Calculated properties

At the r2SCAN+SOC level, a (101)-oriented surface of Ir1 Rh1 Ti4 (P4/mmm) (8.7 Å film) shows a N(E) within ~0.2 eV of EF of 0.839 states/eV per atom.

At the r²SCAN level, a (110)-oriented surface of Co1 Fe2 (I4/mmm) (4.0 Å film) shows a N(E) within ~0.2 eV of EF of 0.891 states/eV per atom, a degree of spin polarisation around EF of -66.10 % and a largest atomic spin magnetic moment of 3.055 μ_B.

According to vdW-DF2, the (110) surface of V2WRh (P4/mmm) (6.4 Å film) has a N(E) within ~0.2 eV of EF of 1.381 states/eV per atom.

At the HSEsol level, a (111)-oriented surface of Nb (Fd-3m) (11.0 Å film) shows a N(E) within ~0.2 eV of EF of 0.555 states/eV per atom.

At the r²SCAN level, a (110)-oriented surface of Pd3 Pt1 W2 (Pmm2) (4.5 Å film) shows a N(E) within ~0.2 eV of EF of 0.749 states/eV per atom.

According to r²SCAN, the (11-20) surface of Ta2WMoP4 (P-6m2) (8.1 Å film) has a N(E) within ~0.2 eV of EF of 0.814 states/eV per atom.

According to MGGAC, As2 Ca1 Ru2 (I4/mmm) has a N(E) within ~0.2 eV of EF of 0.274 states/eV per atom.

According to GGA-PBEsol, the (11-20) surface of Sr6Pt2Au (P-31m) (3.7 Å film) has a N(E) within ~0.2 eV of EF of 0.678 states/eV per atom.